DFT results

ordered MnIn0.5Al0.5 [P4/mmm] was studied in DFT (PBEsol), where its transverse wave speed c_T in a polycrystalline solid equals 3.203 km s⁻¹ and its Debye temperature from elastic constants equals 435.6 K.
Within hybrid DFT (HSE06), MgCd2Hg2Te5 [Imm2] (+4.5% biaxial strain in the (001) plane, other dimensions held) is found to have a computed minimum direct band gap of 0.716 eV, an energy relative to the unstrained structure of 33.23 meV/atom and an average in-plane stress (tensile positive) of 3.142 GPa.
Within DFT (r2SCAN), AgHSe [Cc] (remark: doubtful: it relaxed to a cell whose proportions differ from the given one's by over 8%) is found to have a threshold energy for strong absorption (10 per micrometer) of 2.299 eV, a reflectance (589 nm) of 23.72 %, a n(589 nm) of 2.865, an imaginary part of the refractive index at 589 nm of 0.293, a n(193 nm) of 2.107 and an imaginary part of the refractive index at 193 nm of 1.106.
Within SevenNet-0 (machine-learned potential), Ti2Co5NiAl4 [I4/mmm] (+1% uniaxial strain along [001]) is found to have an energy relative to the unstrained structure of 0.413 meV/atom and a longitudinal stress in uniaxial tension (+) or compression (−) of 1.048 GPa.
Within EAM (force field), Fe5Al6 [Immm] is found to have an atomic volume of 15 Å3/atom.
Mg3MoN3 [Cmcm] (+1.6% biaxial strain parallel to (001)) was studied in DFT (r2SCAN), where its a-axis length equals 8.533 Å, its lattice constant b equals 8.820 Å, its lattice constant c equals 4.362 Å, its volumetric mass density equals 4.267 g cm⁻³, its nearest-neighbor distance averaged over all atoms equals 2.041 Å and its d_min(Mg–first shell) equals 2.141 Å.
MoTe2 [C2/m] was studied in mBEEF, where its mean density of states in a window of roughly ±0.2 eV centred on E_F equals 0.224 states/eV per atom.
Within PET-OMAD-S (machine-learned potential), Nb8Pb [I4/mmm] is found to have a polycrystalline shear modulus in the Voigt-Reuss-Hill approximation of 32.23 GPa, a VRH Young's modulus of 89.90 GPa, an elastic stiffness constant C11 of 168.8 GPa, an elastic stiffness constant C12 of 136.1 GPa, an elastic stiffness constant C13 of 115.2 GPa and an elastic stiffness constant C33 of 213.7 GPa.
V2Pt3Zn [P4/mmm] was studied in hybrid DFT (HSE06), where its mean density of states in a window of roughly ±0.2 eV centred on E_F equals 0.318 states/eV per atom.
CrAsSiO [Pmmn] (FM configuration) was studied in PBEsol+SOC (remark: doubtful), where its mean density of states in a window of roughly ±0.4 eV centred on E_F equals 0.360 states/eV per atom.
C32H16O6 [P21/c] (under 1 GPa) was studied in DFT (LDA), where its computed minimum direct band gap equals 0.698 eV.
Hf3NbCN2 [Imm2] (-0.5% uniaxial strain along [001]) was studied in SOGGA11, where its mean density of states in a window of roughly ±0.2 eV centred on E_F equals 0.429 states/eV per atom, its energy relative to the unstrained structure equals 0.483 meV/atom and its longitudinal stress in uniaxial tension (+) or compression (−) equals -1.936 GPa.
InP3N4 [Cm] was studied in SevenNet-0 (machine-learned potential) (remark: doubtful: it relaxed to a cell whose proportions differ from the given one's by over 8%; without LO-TO splitting), where its highest phonon wavenumber at q = 0 (without LO–TO splitting) equals 784 cm-1.
Cr3Ni5 [Cmmm] was studied in revTPSS (remark: doubtful), where its mean density of states in a window of roughly ±0.2 eV centred on E_F equals 1.275 states/eV per atom, its spin polarization around the Fermi energy equals 31.59 % and its largest local magnetic moment (spin contribution) equals 2.025 Bohr magnetons.
Within GAM, Hg4ZnSeTe4 [R3m] (+1% uniaxial strain along [0001]) is found to have an atomic volume of 37 Å3/atom.
WV4 [I4/m] was studied in DFT (PBEsol), where its atomic volume equals 14 Å3/atom.